Simulation summary

| crystal | space group | case | theory | remark | result |
|---|---|---|---|---|---|
| standard-density a-SiO<sub>2</sub> network prepared by the bond-switch technique | - | one Ar atom, energetically preferred site in one glass model, centered 3.22 Å from the nearest atom of the unperturbed network, closest approach Ar–O at 3.24 Å, guest at rest | r²SCAN+rVV10 | the glass is a bond-switching model | Bader charge of Ar 0.00 e; largest displacement of an atom of the glass 0.02 Å; strain energy of the glass 0.00 eV |
| the gas-phase reaction Mo(EtCp)2H2 + H2 → Mo(EtCp)H3 + EtCpH | - | - | transition-state theory on PBE0-D3(BJ) | not checked against measurements; the saddle lies below the separated products; a ground state's spin is unsure; the products need a change of spin; oxidative addition wasn't searched | log10 of the rate per molecule in s⁻¹ under 100 Pa of the co-reactant (200 °C) -25.5; log10 of the rate per molecule in s⁻¹ under 100 Pa of the co-reactant (300 °C) -20.3; log10 of the rate per molecule in s⁻¹ under 100 Pa of the co-reactant (400 °C) -16.7 |
| otherwise adsorbate-free GaN(10-10) surface | - | reaction C2H5* + H* → C2H6(g) (recombinative desorption) at two bonded surface atoms (Ga-C2H5 and N-H), 1.32 nm² slab cell | r²SCAN+rVV10 | not checked against measurements | reaction energy (to the separated products) 1.75 eV; reaction energy (to the adsorbed products, before desorption) 1.33 eV; desorption energy of the gaseous product 0.41 eV |
| Ru(0001) with one hcp-bound O atom per four top-layer Ru atoms (2×2 periodicity) | - | F atom (bonded to Ru of the surface; one of 2 alike) of reacted F2 (split into 2 × F (on Ru)), surface coverage 0.99 nm⁻² | RPBE ΔSCF on r²SCAN+rVV10 geometries | its lab check passed, but had no case like this; other products may be lower | core-level F 1s binding energy (from the Fermi level, calibrated to one measured line) 682.08 eV |
| α-aluminum(III) oxide | R-3c | Rh interstitial defect (Rh<sub>i</sub>), charge -1, atom: Al with 5 O at 1.77 to 2.13 Å and 1 Rh at 2.20 Å, 2.1 Å from the defect | r²SCAN | - | Bader charge of Al (ground state) 2.44 e; change in the Bader charge of Al (from the perfect crystal) -0.07 e |
| H⁻ + GeH(OH)<sub>2</sub>⁺ ion-pair channel of gas-phase GeH<sub>2</sub>(OH)<sub>2</sub> under electron impact | - | - | ωB97M-V//ωB97X-D3(BJ) | not checked against measurements | thermochemical threshold energy at 0 K 10.14 eV |
| solid Rh(C6H10O)(C5H5) (C6H10O has SMILES C=CCOCC=C) | - | molecular crystal, P21/c symmetry, primitive-cell Z = 4, hypothetical structure with the Co analogue as template | r²SCAN+rVV10//rev-vdW-DF2 | the same calculation in rev-vdW-DF2 missed its lab check on differences between like compounds | static sublimation energy (no vibrations) 109.1 kJ/mol; sublimation enthalpy at 298 K (estimated as the static energy minus 2RT) 104.2 kJ/mol |
| non-crystalline Ga-Zn oxide of metal composition Ga:Zn = 1:5 | - | O vacancy (charge +1; the missing O was bonded to 1 Ga and 2 Zn; nearest metals Zn at 1.7 Å, Zn at 1.8 Å, Ga at 2.5 Å, Zn at 2.7 Å and Zn at 2.8 Å) | LAK on r²SCAN geometries | not checked against measurements; a learned potential made the glass; this form is never the stable one in HSE06 | standard deviation of the whole ESR pattern from In, Ga and H hyperfine splittings 0.6 mT; standard deviation of the whole ESR pattern from In, Ga and H hyperfine splittings (without the nucleus that adds most) 0.4 mT; participation ratio of the spin (as a share of a cell of about 150 atoms) 0.059 |
| reaction Cu(hfac)2* + H* → Cu(hfac)* + Hhfac* on Al-terminated θ-CuAl2(001) | - | Hhfac: hexafluoroacetylacetone (enol), hfac: hexafluoroacetylacetonate | RPBE//rev-vdW-DF2 | this method puts whole depositions too far uphill | reaction energy (each species adsorbed separately) -0.51 eV |
| transfer of one chlorine atom from adsorbed MoO<sub>2</sub>(NH<sub>3</sub>)Cl<sub>2</sub> to the Mo/N-terminated β-Mo<sub>2</sub>N(001) surface to leave adsorbed MoO<sub>2</sub>(NH<sub>3</sub>)Cl | - | - | rev-vdW-DF2 | - | Mo-Cl distance in the transition state (breaking bond) 3.30 Å; magnitude of the transition state's imaginary frequency (rigid slab) 75 cm-1; net Bader charge on the adsorbate in the transition state -1.50 e; zero-point correction to the forward barrier -0.02 eV |
| gaseous SnMe2(vinyl) | - | name: dimethyl(vinyl)tin | ωB97M-V//ωB97X-D3(BJ) | - | change in the cation's energy on relaxing from the neutral's geometry -0.91 eV; change in the anion's energy on relaxing from the neutral's geometry -0.60 eV |
| In-Ga-Zn oxide (amorphous, 10:1:1 metal atomic ratio) | - | no defects introduced | LAK on r²SCAN geometries | such values missed their lab check; a learned potential made the glass | mean size of the quadrupole coupling C_Q of ⁶⁷Zn (highest of 4 quenched samples) 26.5 MHz; scatter (1σ) of the mean size of the quadrupole coupling C_Q of ⁶⁷Zn (over 4 quenched samples) 4.5 MHz; mean size of the quadrupole coupling C_Q of ⁷¹Ga (mean over 4 quenched samples) 13.8 MHz; mean size of the quadrupole coupling C_Q of ⁷¹Ga (lowest of 4 quenched samples) 11.9 MHz; mean size of the quadrupole coupling C_Q of ⁷¹Ga (highest of 4 quenched samples) 17.0 MHz; scatter (1σ) of the mean size of the quadrupole coupling C_Q of ⁷¹Ga (over 4 quenched samples) 2.2 MHz |
| gaseous GeMe3(SiCl3) | - | name: trimethyl(trichlorosilyl)germane | ωB97M-V//ωB97X-D3(BJ) | not checked against measurements | vertical ionization energy 9.63 eV; adiabatic ionization energy 8.80 eV; adiabatic electron affinity 0.46 eV; anion vertical detachment energy 2.58 eV |
| Pbcn-phase HfO<sub>2</sub> supercell with 12.5 Al and 6.25 Ge substituents per 100 cation sites and 3.12 charge-compensating vacancies per 100 O sites | - | unstressed, disorder represented by a single Hf<sub>26</sub>Al<sub>4</sub>Ge<sub>2</sub>O<sub>62</sub> quasirandom cell | r²SCAN+rVV10 | - | mean Bader charge of Al 2.59 e; mean Bader charge of Hf 2.73 e; mean Bader charge of Ge 2.50 e; mean Bader charge of O -1.39 e |
| N_O in amorphous In-Zn oxide (In:Zn = 1:5) | - | in place of an O atom that was bonded to four Zn atoms at 1.95, 1.96, 1.96 and 2.01 Å | r²SCAN | a learned potential made the glass; not checked against measurements, and a related check on crystals missed; a single hole may be bound too weakly; one site in one model | transition level below conduction band (+1/0) 0.57 eV; transition level below conduction band (0/-1) 0.28 eV; transition level above valence band (+1/0) 0.29 eV; transition level above valence band (0/-1) 0.58 eV |
| Hf<sub>0.5</sub>Zr<sub>0.5</sub>O<sub>2</sub> in space group Pca2₁ (No. 29) | - | (011) thin film under +3% epitaxial strain, equal biaxial, one Hf<sub>16</sub>Zr<sub>16</sub>O<sub>64</sub> SQS supercell, single-domain, Cartesian 1 along the longest lattice vector of the polar cell, 3 along +P with fluorite as the zero of polarization | r²SCAN | not checked against measurements | elastic constant C11 98 GPa; elastic constant C22 339 GPa; elastic constant C33 337 GPa; elastic constant C23 91 GPa; elastic constant C13 -5 GPa; elastic constant C12 32 GPa |